Computed values

Compound & System & Method & Remark & Result \\
\hline
zircon-type ZrSiO4 & vacant Si site, charge -4, atom: Si with 4 O at 1.62 to 1.63 Å, 3.6 Å from the defect & PBEsol ΔSCF on r2SCAN geometries & such values missed their lab check; the frozen core may make Si's shifts 10 to 20% too large & core-level Si 2p binding-energy shift (relative to the perfect crystal) -0.96 eV \\
gas-phase dissociative electron attachment e⁻ + PbMe4 → PbMe3 + CH3⁻ & - & r2SCAN-D4//ωB97X-D3(BJ) & not checked against measurements & thermochemical threshold energy at 0 K 2.27 eV \\